HSE gives the (110) surface plane of yttrium scandium indium nitride YScIn₂N₄ (P4mm) (film thickness 11.7 Å) a conduction band minimum below the vacuum level of 2.59 eV.

r²SCAN gives a (112̄0) surface slab of magnesium copper arsenide MgCuAs (around 8 Å in thickness, indices relative to the ordered structure's axes, outermost Mg exchanged for Hg) a conduction band minimum below the vacuum level of 4.39 eV.

HSE predicts that the (101̄0) surface plane of Na₃Ba₃As₂Bi (P6̄2m) (film thickness 21.2 Å) has a conduction band minimum below the vacuum level of 1.54 eV.

HSEsol predicts that a free-standing 2D crystal of h-boron nitride (P6₃/mmc) (2-layer slab) has a conduction band minimum below the vacuum level of 0.97 eV. In experiments on BN (cubic, F-43m), the electron affinity is -0.3 eV.

r²SCAN predicts that the (001) surface plane of rocksalt lead polonide (film thickness 6.6 Å) has a conduction band minimum below the vacuum level of 3.35 eV.

HISS predicts that a sheet of BiTe2 (C2/m) (2 layers) has a conduction band minimum below the vacuum level of 3.81 eV.

GGA-PBEsol predicts that the (101) surface plane of terbium oxytelluride (I4/mmm) (film thickness 3.7 Å) has a conduction band minimum below the vacuum level of 3.03 eV.

GGA-PBEsol gives a sheet of UB2O6 a conduction band minimum below the vacuum level of 5.43 eV.

HSEsol gives a free-standing 2D crystal of magnesium cadmium chloride MgCd₂Cl₆ (C2/m) (3-layer slab) a conduction band minimum below the vacuum level of 3.68 eV.

GGA-PBEsol gives the (100) surface plane of BaBiS₂F (P4/nmm) (film thickness 10.5 Å) a conduction band minimum below the vacuum level of 4.39 eV.

HISS predicts that the (001) surface plane of calcium bismuth fluoride Ca₂BiF (P2₁/c) (film thickness 10.3 Å) has a conduction band minimum below the vacuum level of 2.17 eV.

OFR2 predicts that the (010) surface plane of barium tin telluride BaSn₅Te₆ (C2/m) (film thickness 13.6 Å) has a conduction band minimum below the vacuum level of 4.23 eV.

r²SCAN predicts that the (110) surface plane of cadmium zinc sulfide CdZnS₂ (I4̄2d) (film thickness 6.0 Å) has a conduction band minimum below the vacuum level of 3.71 eV.

HSE predicts that the (101) surface plane of tin germanide SnGe₂ (I4₁/amd) (d_slab = 8.2 Å, hydrogen termination) has a conduction band minimum below the vacuum level of 3.85 eV.

r2SCAN+rVV10 predicts that the (010) surface plane of laurionite-type SrHOI (film thickness 10.5 Å) has a conduction band minimum below the vacuum level of 1.51 eV.

rVV10 gives a free-standing 2D crystal of copper molybdenum selenide Cu₂MoSe₄ (I4̄2m) (4-layer slab) a conduction band minimum below the vacuum level of 4.48 eV.

GGA-PBEsol gives the (110) surface plane of rubidium cobalt hydride Rb₃CoH₆ (Fm3̄m) (film thickness 11.9 Å) a conduction band minimum below the vacuum level of 1.45 eV.

HISS+SOC gives a (010) surface slab of thallium cadmium antimonide TlCdSb (with a thickness of about 10 Å) (remark: doubtful: this k-mesh is coarse for a metal) a conduction band minimum below the vacuum level of 3.89 eV.

GGA-PBEsol predicts that the (112̄0) surface plane of strontium magnesium phosphide SrMg₅P₄ (P3̄m1) (film thickness 8.4 Å) has a conduction band minimum below the vacuum level of 3.07 eV.

DFT-LDA predicts that a free-standing 2D crystal of AlB₂N₃ (P6₃/mcm) (5-layer slab) has a conduction band minimum below the vacuum level of 2.51 eV.

optB86b-vdW predicts that a free-standing 2D crystal of strontium tin iodide Sr₂SnI₆ (C2/m) (1 monolayer) has a conduction band minimum below the vacuum level of 3.75 eV.

r2SCAN+rVV10 predicts that the (100) surface plane of PZO (P2₁/c) (film thickness 13.9 Å) has a conduction band minimum below the vacuum level of 2.15 eV.

N12-SX gives the (10-10) surface of InGa3Al2N6 (P31m) (14.5 Å film) a conduction band minimum below the vacuum level of 3.18 eV.

HISS gives a sheet of HfZrS2Te2 a conduction band minimum below the vacuum level of 4.84 eV.

HSE12s gives the (010) surface plane of cesium zinc arsenide CsZnAs (C2/m) (film thickness 10.4 Å) a conduction band minimum below the vacuum level of 2.11 eV.

N12-SX predicts that the (112̄0) surface plane of sodium actinium telluride NaAcTe₂ (R3̄m) (film thickness 7.1 Å) has a conduction band minimum below the vacuum level of 2.43 eV.

r2SCAN+rVV10 predicts that the (001) surface plane of sodium cadmium arsenide NaCdAs (Pnma) (film thickness 8.0 Å) has a conduction band minimum below the vacuum level of 2.85 eV.

HSE12s gives the (112̄0) surface plane of RaPbTeO₆ (P312) (film thickness 8.3 Å) a conduction band minimum below the vacuum level of 4.87 eV.

DFT-LDA predicts that the (010) surface plane of PbSnSSe (Cm) (film thickness 6.3 Å) has a conduction band minimum below the vacuum level of 4.21 eV.

r²SCAN gives the (100) surface plane of CaBiS₂Br (C2/m) (film thickness 13.2 Å) a conduction band minimum below the vacuum level of 4.19 eV.

HSE predicts that the (110) surface of Cd2OSe (Cmc21) (7.2 Å film) (remark: doubtful: the cells may differ in a second way, such as a distortion that only some of them made, so their differences needn't come from the stated change) has a conduction band minimum below the vacuum level of 4.27 eV.

GGA-PBEsol predicts that the (110) surface plane of K₂SCl₆ (C2/m) (film thickness 11.1 Å) has a conduction band minimum below the vacuum level of 4.18 eV.